According to PBEsol, rhombohedral ordered Cd0.5Zn0.5S0.5Se0.5(11-20) surface (R3m) (4.0-Å-thick slab) has an E_vac − E_CBM of 3.69 eV.